Formula  Space group  System  Theory  Result
VIr3  Pm-3m  -  PBEsol+DMFT  largest long-lived d-shell local moment in the paramagnetic state 0.154 μB; largest unscreened (instantaneous) d-shell local moment 1.819 μB; m*/m_band 1.095
tetragonal Ag2GeMnS4  I-4  neutral v(Mn) defect, 32-atom host supercell  PBEsol+DMFT  largest long-lived d-shell local moment in the paramagnetic state 4.736 μB; largest unscreened (instantaneous) d-shell local moment 4.765 μB
monoclinic MoS2Se2W  P2/m  nanosheet, 2 monolayers  PBEsol+DMFT  largest long-lived d-shell local moment in the paramagnetic state 0.044 μB; largest unscreened (instantaneous) d-shell local moment 1.729 μB
tetragonal Ga5LaRh  P4/mmm  -  PBEsol+DMFT  largest long-lived d-shell local moment in the paramagnetic state 0.027 μB; largest unscreened (instantaneous) d-shell local moment 1.169 μB